DFT results

Q: What does r2SCAN+rVV10 give for the surface obtained by adsorbing 1.7 HBr per nm² on the bare (111) face of bixbyite-structured In$_2$O$_3$ (in-plane supercell area: 1.78 nm2) (remark: from a provisional projection)?
A: The mean Br-In ICOHP for added Br bonded to 2 In is -2.61 eV and the mean Br-In bond order (ICOBI) for added Br bonded to 2 In is 0.40.